compound & symmetry & case & functional & remark & result \\
\hline
Sn$_2$NiPd$_9$ & No. 123 & $\mathrm{Al_{Sn}}$ center, on 1 of 4 sublattice sites & DFT (PBEsol) & doubtful & density of states N(E) averaged over approximately E$_F$ ± 0.4 eV 0.978 states/eV per atom; largest local spin magnetic moment μ$_{spin}$ 0.686 μB; near-E$_F$ spin polarization -8.44 % \\
ZnCu$_5$Au$_4$ (010) & No. 12 & d$_{slab}$ = 7.7 Å & HSEsol & doubtful: it includes the strain energy of another functional's geometry & specific surface energy 1.42 J/m2 \\
NbOBr$_2$ (niobium oxide dibromide) & No. 5 & 2D sheet, number of layers: 2 & mTASK & - & electron affinity (EA) 4.35 eV \\
Ba2Pt6GaAs & R-3m & neutral Ba interstitial, 30-atom cell, from the pure elements & MS1 & doubtful: it includes the strain energy of another functional's geometry & E$_{form}$ 1.53 eV \\
Ru$_6$Ti$_5$As & - & (001)-oriented film, ca. 13 Å thick, in the ordered crystal's own setting, outermost Ti sites occupied by V & r2SCAN meta-GGA & - & net spin moment 0.21 μB per atom \\
Zn$_2$TlCsSb$_2$ (11$\bar{2}$0) & No. 164 & d$_{slab}$ = 6.8 Å & DFT (PBEsol) & - & electron affinity (EA) 3.20 eV \\
YMgGe & No. 139 & $\mathrm{Al_{Ge}}$ center, on 1 of 10 sublattice sites & DFT-LDA & doubtful: it includes the strain energy of another functional's geometry & energy of substitution 1.43 eV \\
ordered Si$_4$Sn$_{1.5}$Ge$_{1.5}$C & No. 5 & - & DFT-LDA & - & density of states N(E) averaged over approximately E$_F$ ± 0.4 eV 0.125 states/eV per atom \\
Sc$_{10}$Ge$_4$N$_3$ & No. 139 & $\mathrm{C_{N}}$ center (site 1 of 2), on 1 of 6 sublattice sites & DFT (PBEsol) & - & density of states N(E) averaged over approximately E$_F$ ± 0.4 eV 0.568 states/eV per atom \\
NiHf$_2$AsP & No. 194 & - & HSE06 hybrid DFT & - & density of states N(E) averaged over approximately E$_F$ ± 0.2 eV 0.163 states/eV per atom \\
CuTeSeCl & No. 14 & 2D sheet, number of layers: 2 & r2SCAN+D4 & - & cleaving energy 0.32 J/m2 \\
K$_2$PtBr$_4$ (potassium tetrabromoplatinate(II)) & No. 123 & $\mathrm{Se_{Br}}$ center, on 1 of 16 sublattice sites & r2SCANh & - & theoretical widest gap in the density of states around E$_F$ 1.291 eV; theoretical occupied-unoccupied gap 1.291 eV; M$_{tot}$ per cell 1 μB \\